Computed values

Crystal & System & Theory & Remark & O K-edge absorption onset at a cross section of 0.25 Mb [eV] & Center of mass of the O K-edge XAS spectrum between 528 and 548 eV [eV] & Position of the 1st of 3 absorption peaks at the O K edge [eV] & Position of the 2nd of 3 oxygen K-edge absorption peaks [eV] & O K-edge XANES peak position (peak 3 of 3) [eV] \\
\hline
amorphous In-Ga-Zn-O (In:Ga:Zn = 1:2:1) & O atom (neighbours Ga at 1.86 Å (which has 4 O), Ga at 1.88 Å (4 O), Zn at 1.90 Å (3 O); 2.85 Å from the defect) at an O vacancy (charge +2; the missing O was bonded to 1 In, 1 Ga and 2 Zn; nearest metals Ga at 2.5 Å, In at 2.6 Å, Zn at 2.6 Å, Zn at 3.4 Å and Ga at 3.5 Å), 1 eV smearing, energy calibration from the experimental ZnO peak position & LAK with a full core hole on r2SCAN geometries & such values missed their lab check; a learned potential made the glass & 532.35 & 538.68 & 533.8 & 535.8 & 537.4 \\